the reaction HCOOH* → HCOO* + H* on Ir(111) precovered with 2.9 PF3 per nm², 1.03 nm² cell | harmonic transition-state theory on r2SCAN+rVV10//rev-vdW-DF2 (remark: the same calculation in rev-vdW-DF2 missed its lab check on clean surfaces' barriers; any barrier to entering the layer is left out) | log10 of the reactive sticking probability at 300 °C, assuming no blocking by the layer: 0.0